Calculated properties

| Formula | Case | Theory | Remark | Binding energy (positive if bound) relative to a free N atom (Fermi level at mid-gap of amorphous ZrO2) [eV] |
|---|---|---|---|---|
| N-decorated O vacancy near the interface of amorphous ZrO₂ on amorphous SiO₂ | 0.3 angstroms inside the ZrO₂ (amorphous) from interface 1 | r2SCAN | one site in one model; a lower structure may be missing; not checked against measurements | 4.99 |